crystal  case  method  remark  nuclear quadrupole coupling constant C_Q of ¹⁷O [MHz]  η (EFG)
am-InGaZnO4  O atom (bonded to 1 In, 1 Ga and 2 Zn; 2.88 Å from the defect) at an O vacancy holding two H (charge 0; as two H on metals; the missing O was bonded to 1 Ga and 2 Zn; nearest metals Zn at 1.5 Å, Zn at 2.7 Å, Zn at 2.8 Å, Zn at 3.5 Å and Ga at 3.5 Å)  r²SCAN  such values missed their lab check; a learned potential made the glass; the structure isn't a minimum in HSE06; includes a lasting rearrangement of the glass; the sign means little, as η is near 1  3.87  0.90